Calculated properties

* GeBiSbTe4 (R3m), sheet, 1 layer: rev-vdW-DF2 (remark: doubtful) ionization energy 5.43 eV
* ordered In0.5Ga0.5S (P3m1), atomically thin sheet, 3 monolayers: HSE06@PBE (remark: doubtful) ionization energy 6.19 eV
* ZrMoTeO8 (P3m1), atomically thin sheet, 2 monolayers: rev-vdW-DF2 (remark: doubtful) ionization energy 9.22 eV
* (11-20) ordered Cd0.5Hg0.5Te surface (P3m1), 6.9-Å-thick slab: DFT-HSE06 ionization energy 5.77 eV
* In2Sb2TeSe5, atomically thin sheet: DFT (LDA) (remark: doubtful) ionization energy 5.58 eV
* PdPtS2, (100) film, about 9 Å thick ({101} on the underlying tetragonal axes), with Se for the outermost S: DFT-PBE ionization energy 5.20 eV
* (11-20) ordered Ba0.5Sr0.5F2 surface (R-3m), 8.6-Å-thick slab: DFT-PBE ionization energy 6.46 eV
* (100) theta-Al2O3 surface, 5.8-Å-thick slab: HSE06@PBE ionization energy 8.34 eV
* (0001) ordered Si0.5Sn0.5 surface (P-6m2), 20.9 Å layer with hydrogen surface passivation: DFT-PBEsol ionization energy 4.29 eV
* (010) SiO2 surface (Pna21), 10.6-Å-thick slab: DFT-PBE ionization energy 7.98 eV [experiment: SiO2 (amorphous): ionisation energy = 9.4 eV]
* (11-20) SrIn2SbP surface (P63mc), 4.4-Å-thick slab: DFT-PBEsol ionization energy 3.77 eV
* (010) GaAl4AsSb4 surface (P1), 4.3-Å-thick slab: DFT-PBE ionization energy 5.16 eV
* WTiO4 (P2/c), (001) surface, 4.9 Å film: DFT-PBE ionization energy 5.30 eV
* güggenite (MgCu2O3), (100) face, 8.0-Å-thick slab: DFT-PBEsol ionization energy 4.56 eV
* rhombohedral Al4C3 (R-3m), (11-20) surface, 5.0 Å film: rev-vdW-DF2 ionization energy 4.84 eV
* (100) Ga4AlP4As surface (Imm2), 7.8-Å-thick slab: MS2 ionization energy 5.53 eV
* HfSnSe4 (C2/m), sheet, 1 layer: HSE06@PBE ionization energy 6.22 eV
* BP, sheet: PBEsol+D3(BJ) ionization energy 5.16 eV
* (11-20) TiSnSe surface (P3m1), 6.7-Å-thick slab: DFT-r2SCAN ionization energy 4.41 eV
* CdGeSe2 (R3m), atomically thin sheet, 1 ML: DFT (LDA) (remark: doubtful) ionization energy 6.05 eV
* (11-20) wurtzite GaAs surface, 4.0-Å-thick slab: PBE+D4 ionization energy 5.32 eV [experiment: GaAs (F-43m): ionisation energy = 5.56 eV]
* MoSeTe, neutral Te-site vacancy in a sheet, 36-atom supercell: DFT (LDA) (remark: doubtful) ionization energy 5.58 eV
* ZrTiO4 (Pmma), (100) surface, 5.8 Å film: DFT-PBEsol ionization energy 6.45 eV
* ZrSnS4 (P2/m), atomically thin sheet, 3 monolayers: PBE+D3(BJ) ionization energy 6.55 eV